DFT results

one Zn adatom at the A step of Au(111), the step with a square microfacet by transition-state theory on RPBE with r2SCAN+rVV10's prefactor (remark: the same calculation in r2SCAN+rVV10 missed its lab check on barriers) → step-down hop rate per path at 25 °C 8.5e+10 s⁻¹
a single Ta adatom at an A step (with a square microfacet) of Pt(111) by transition-state theory on r2SCAN+rVV10 with PBEsol's prefactor (remark: this method missed its lab check on barriers; the adatom is metastable, as it's lower once it enters or rearranges the surface; the program warned about an electronic state; the slab's magnetism may be an artefact) → step-down hop rate per path at 25 °C 2.3e-11 s⁻¹, step-down hop rate per path at 100 °C 1e-06 s⁻¹, step-down hop rate per path at 250 °C 0.20 s⁻¹, step-down hop rate per path at 400 °C 170 s⁻¹